Calculated properties

KGeNO in Pca2$_{1}$, (100) surface, thickness t = 8.6 Å by PET-OMat-S (machine-learned potential) => surface energy 0.76 J/m²
rutile VO2 in P42/mnm, (001) surface, 4.2 Å film by DFT (PBEsol) => work function 4.78 eV [expt.: VO2 (P21/c): work function = 4.81 eV]
MoZr$_{2}$Si$_{6}$ in C222 by HISS+SOC => calculated band gap 0.00 eV
Ge$_{2}$Si$_{7}$C in R3m, neutral missing Si atom (site 5 of 7), 30-atom simulation cell, with respect to the elemental phases by DFT (PBEsol) => formation energy 1.26 eV
In8Te2Se3S3, neutral In-on-Se antisite (site 2 of 3) in a sheet, 32-atom cell by vdW-DF2 (remark: doubtful) => net spin moment of the cell 0.280 μB, largest spin moment on one atom 0.043 μB
FeBi2 in I4/mcm, (101) surface, 4.4 Å film by HSE06 hybrid DFT => net magnetic moment 1.05 μB per atom
PbCuF$_{6}$ in P-1 by DFT (PBEsol) => largest spin moment on one atom 0.777 μB
ordered Hf$_{0.25}$Zr$_{0.75}$C in R-3m, N atom occupying a C lattice site (next to 6 Zr), 1 in every 16 substituted by rev-vdW-DF2 (remark: doubtful: it includes the strain energy of another functional's geometry) => substitution energy -2.50 eV